Simulation summary

Q: What does optB88-vdW give for neutral hydrogen at an interstitial site (Hᵢ) in Pt₃Cu₂Al₁₀ [I4/mmm, tetragonal] (cell size N_atoms = 30)?
A: The average DOS within approximately ±0.4 eV of the Fermi level is 0.337 states/eV per atom.

Q: What does EV93 give for TbZn3 [Pnma]?
A: The average DOS within approximately ±0.4 eV of the Fermi level is 1.273 states/eV per atom, the spin polarization P close to the Fermi level is -65.37 % and the largest local magnetic moment (spin contribution) is 5.794 Bohr magnetons.

Q: What does r2SCAN+SOC give for palladium substituting for gold (PdAu) (next to 3 Au) in Ba₂Au₃Ge [Pmm2, orthorhombic] (16.7% Pd doping)?
A: The average DOS within approximately ±0.4 eV of the Fermi level is 0.490 states/eV per atom.

Task: estimate the vdW-DF3-opt1 result for Zr₃AlC₂ MAX phase.
Answer: average DOS within approximately ±0.4 eV of the Fermi level 0.318 states/eV per atom

Q: What does PBEsol give for Ti2TaSn [P4/mmm]?
A: The average DOS within approximately ±0.4 eV of the Fermi level is 0.826 states/eV per atom.

Q: What does r2SCAN+rVV10 give for a neutral vacant cobalt site (VCo) in Hf₂CoCu₃Al₂ [P3m1, trigonal] (cell size N_atoms = 32)?
A: The average DOS within approximately ±0.4 eV of the Fermi level is 0.467 states/eV per atom.

Task: estimate the LDA result for Au₁₂Ag₃Zn [P4/mmm, tetragonal].
Answer: average DOS within approximately ±0.4 eV of the Fermi level 0.281 states/eV per atom

Q: What does MS2 give for WCr₄Al [F-43m, cubic]?
A: The average DOS within approximately ±0.4 eV of the Fermi level is 0.570 states/eV per atom.

Task: estimate the LDA result for a neutral Al interstitial in Al4NPAs2 [Pmm2] (32-atom cell).
Answer: average DOS within approximately ±0.4 eV of the Fermi level 0.133 states/eV per atom

Task: estimate the HSE06 result for a neutral vacant gallium site (VGa) (7-fold site) in BaCo₂Ga₃ [Cmcm, orthorhombic] (cell size N_atoms = 24).
Answer: average DOS within approximately ±0.4 eV of the Fermi level 0.311 states/eV per atom, spin polarization P close to the Fermi level 1.63 %, cell spin magnetic moment 12.96 Bohr magnetons and largest local magnetic moment (spin contribution) 1.849 Bohr magnetons

Q: What does WC give for a neutral O interstitial in Pd2Cu3 [C2/m] (30-atom cell)?
A: The average DOS within approximately ±0.4 eV of the Fermi level is 0.462 states/eV per atom.

Q: What does r2SCAN give for copper substituting for platinum (CuPt) in Y₄PtAl₃ [Pmm2, orthorhombic] (1 of 4 replaced)?
A: The average DOS within approximately ±0.4 eV of the Fermi level is 0.775 states/eV per atom.